DFT results

| crystal | space group | system | functional | volume [Å³ per atom] |
|---|---|---|---|---|
| MnFeTe2 | P-3m1 | - | DFT-PBEsol | 19 |
| AlSbP2Br2 | P2/m | at 2 GPa | PET-MAD-S 1.6 (machine-learned potential) | 23 |